* YCo2 (Fd-3m), on the lattice of ZrCo2: DFT (PBEsol) (remark: doubtful) net spin moment 0.00 μB/atom [experiment: unstrained YCo2 (amorphous): saturation moment per atom = 1.07 μB (approximate, moment per Co atom)]
* Cu2CrSiO5 (P4/nmm, tetragonal): PBE+U net spin moment 0.22 μB/atom